[HSE06 without dispersion (on r2SCAN+U+rVV10's structures)] trigonal CrOF [#147], scheme: MBD-FI, parts: layers: exfoliation energy in HSE06 without a dispersion term = -4.4 meV/Å²